Simulation summary

- Rb2K3AuP2 [P63/mmc]: r2SCAN+rVV10 field gradient Vzz (Au) -63.1 ×10²¹ V/m², field gradient's asymmetry (Au) 0.00
- C18H17BrO4 [P-1]: r2SCAN+rVV10 shifted to the HSE06 gap Abbe number 5.3
- P-3m1 PtTe2(0001) with a Pnma Pt2Ge3(100) overlayer: r2SCAN+rVV10 (remark: the work of separation and contact potential missed their lab checks) work of separation 1.00 J/m², contact potential 0.14 eV
- tetragonal HfZr3O8 [I-42m], Hf vacancy (V_{Hf}), at the allowed chemical potentials that minimize its formation energy: r2SCAN with HSE06 band edges formation energy with Fermi level at valence band top (charge +1) 3.71 eV, formation energy with Fermi level at valence band top (charge -4) 13.09 eV
- monoclinic La2PdAu [P21/m]: DFT (r2SCAN) quadrupole coupling size (Au) 235 MHz, highest NQR line (Au) 117 MHz
- hexagonal Zr2Co3Al [P63/mmc]: r2SCAN+SOC orbital moments (spins along b, Zr) -0.008 μB
- tetragonal Li4RhIrGa2 [P-4m2]: DFT (r2SCAN) field gradient Vzz (Ir) -0.48 ×10²¹ V/m², field gradient's asymmetry (Ir) 0.00, quadrupole coupling size (Ir) 9.40 MHz, highest NQR line (Ir) 4.70 MHz
- tetragonal Ba2Mn3Sb2O2 [I4/mmm]: r2SCAN+SOC orbital moments (spins along c, Sb) 0.000 μB, orbital moments (spins along a, Sb) -0.004 μB
- YBiO3 [R3c], holes: HSE06+SOC Seebeck coefficient at 900 K (doping 1e+18 per cm³) 830 μV/K, Seebeck coefficient at 900 K (doping 1e+19 per cm³) 632 μV/K, Seebeck coefficient at 900 K (doping 1e+20 per cm³) 433 μV/K, Seebeck coefficient at 900 K (doping 1e+21 per cm³) 235 μV/K
- triclinic CoMnP2O7 [P1]: r2SCAN+U rms displacement at 298 K (Co, a) 0.082 Å, rms displacement at 298 K (Co, b) 0.077 Å, rms displacement at 298 K (Co, c) 0.074 Å, rms displacement at 298 K (Mn, a) 0.106 Å, rms displacement at 298 K (Mn, b) 0.083 Å, rms displacement at 298 K (Mn, c) 0.087 Å
- orthorhombic Sc8Ru2Pt [Imm2]: DFT (r2SCAN) field gradient Vzz (Pt) -16.8 ×10²¹ V/m², field gradient's asymmetry (Pt) 0.48
- monoclinic Mg4PtSn [C2/c]: DFT (r2SCAN) field gradient Vzz (Pt) -37.7 ×10²¹ V/m², field gradient's asymmetry (Pt) 0.48